the reaction CH3CH2I* → C2H5* + I* on Mo(110) precovered with 10.7 O per nm², 1.12 nm² cell by harmonic transition-state theory on rev-vdW-DF2 (remark: this method missed its lab check on clean surfaces' barriers; the layer has a lower arrangement that the search missed; the barrier may be too high, as the path starts above the reactants' lowest state; the layer rearranges into a higher form than its reference, and a lower one may exist; any barrier to entering the layer is left out) -> log10 of the unblocked reaction probability per gas-surface encounter at 300 °C (no blocking by the layer) -0.6
RhH(CO)₄* → RhH(CO)₃* + CO* on NH-precovered Rh(111) (6.0 NH/nm²), 1.01 nm² surface supercell by harmonic transition-state theory on rev-vdW-DF2 (remark: this method missed its lab check on clean surfaces' barriers; no saddle, as the path falls straight to the products; may be too fast, as any rise to the separated fragments isn't counted) -> log10 of the unblocked reaction probability per gas-surface encounter at 300 °C (no blocking by the layer) 0.0
the reaction CH3CH(CH3)OH* → CH3CH(CH3)O* + H* on Ru(0001) precovered with 1.9 (Cp) per nm², 1.59 nm² cell by harmonic transition-state theory on RPBE//rev-vdW-DF2 (remark: any barrier to entering the layer is left out; may be too fast, as any rise to the separated fragments isn't counted) -> log10 of the unblocked reaction probability per gas-surface encounter at 300 °C (no blocking by the layer) -10.8